DFT results

We ran GGA-PBEsol on HfZr2SiO8 (I-42m, #121) and found that its mean electron effective mass is 1.40 electron masses.
We ran GGA-PBEsol on cubic yttrium oxide (+2.4% biaxial strain parallel to (001)) and found that its mean electron effective mass is 0.50 electron masses.
We ran WC on Ba2ZrSnO6 (Fm-3m) and found that its mean electron effective mass is 0.44 electron masses.
We ran GGA-PBEsol on GeCO4 (P21, #4) and found that its mean electron effective mass is 0.60 electron masses.
We ran DFT-LDA on Al3InN4 (Pm-3m) (-1% uniaxial strain along [110]) and found that its mean electron effective mass is 0.36 electron masses.
We ran r²SCAN on an atomically thin sheet of PtTe2 (platinum ditelluride) (uniaxially strained by +2.25% along a shortest lattice vector) (remark: doubtful) and found that its mean electron effective mass is 0.39 electron masses.
When La3ScO6 (Cm, #8) is calculated with GGA-PBEsol, the mean electron effective mass is 2.73 electron masses.
We ran GGA-PBE on PbTiO3 (lead titanate) (R3m, #160) and found that its mean electron effective mass is 1.37 electron masses.
We ran GGA-PBEsol on Li2MnCl4 (Fmmm, #69) (+3% biaxial strain parallel to (001)) (remark: doubtful) and found that its mean electron effective mass is 9.03 electron masses.
When ordered NaTa0.5Nb0.5O3 (P4/mmm, #123) is calculated with r²SCAN (remark: doubtful), the mean electron effective mass is 0.43 electron masses.
When ordered Zn2Ge0.5Si0.5O4 (I-4, #82) is calculated with GGA-PBEsol, the mean electron effective mass is 0.29 electron masses.
We ran PBE+D3(BJ) on an atomically thin sheet of Sb2SeTe2 (uniaxially strained by +3% along a shortest lattice vector) and found that its mean electron effective mass is 0.10 electron masses.
We ran GGA-PBEsol on Mg5ZnO6 (C2/m) (+3% shear strain between [001] and [010]) and found that its mean electron effective mass is 0.33 electron masses.
We ran optB88-vdW on alpha-gallium fluoride and found that its mean electron effective mass is 0.57 electron masses.
When ordered In0.5Al0.5P (Pmn21, #31) is calculated with RPBE+D3, the mean electron effective mass is 0.21 electron masses.
We ran PBEsol+D3 on Janus SnSSe (P3m1) (+2.4% uniaxial strain along [11-20]) (remark: doubtful: the gap is so narrow that the bands may be inverted) and found that its mean electron effective mass is 0.27 electron masses.